Computed values

crystal & symmetry & case & method & remark & result \\
\hline
VIr2Ga & No. 225 & - & r²SCAN & - & theoretical density 14.92 g/cm³; mean nearest-neighbour distance 2.633 angstrom; cell parameter a 6.081 angstrom; average nearest-neighbor distance at the 8-coordinate Ir site 2.633 angstrom \\
MgYScNi2 & I-4m2 & - & r²SCAN & - & formation enthalpy -0.24 eV atom⁻¹ \\
VMo3Ga2C2 & P3m1 & - & r²SCAN+SOC & - & formation enthalpy -0.27 eV atom⁻¹ \\
Co2NiAl & No. 123 & -2% uniaxial strain along [110] & HSE03 & - & average volume per atom 11.6 Å³ per atom \\
RbScC2S6 & R-3 & - & r²SCAN+D3(BJ)-ATM & doubtful & hole effective mass (harmonic mean over directions) 1.247 mₑ \\
Ag2InBO4 & I-4 & - & r²SCAN & - & average volume per atom 12.4 Å³ per atom \\
1T-ZrTe2 & No. 164 & +2% uniaxial strain along [11-20] & r²SCAN+D3(BJ) & without LO-TO splitting & ω_max(Γ) 214 cm⁻¹ \\
ordered Sc0.5Al0.5N & No. 123 & at 6 GPa & PBEsol & without LO-TO splitting & ω_max(Γ) 655 cm⁻¹ \\